Simulation summary

* Ir (iridium) (space group Fm-3m, No. 225), decohesion at a (111) layer of interstitial oxygen atoms, 3.91 O per nm² or 1 per 4 primitive cells of the plane, neutral cell, cut between atomic planes 2.22 Å apart: DFT-r2SCAN (remark: not checked against measurements) change in the rigid work of separation per O atom (from the pure crystal's) -2.84 eV, peak traction (in rigid separation) 29.8 GPa, relative change in the peak traction (from the pure crystal's) -29.8 %